DFT results

Au2PbPSb [Amm2], +1.5% biaxial strain in the (001) plane by PBE -> average DOS within approximately ±0.2 eV of the Fermi level 0.420 states/eV per atom, E_strain 3.528 meV atom⁻¹, avg. in-plane stress (+ = tension) 1.334 GPa